* cubic C (Fd-3m), nitrogen–tin complex (N_C–Sn_C), Cs-symmetric defect, net charge -1: PBEsol at r²SCAN's lattice average distance between the defect N atom and 2 neighboring C atoms 1.349 Å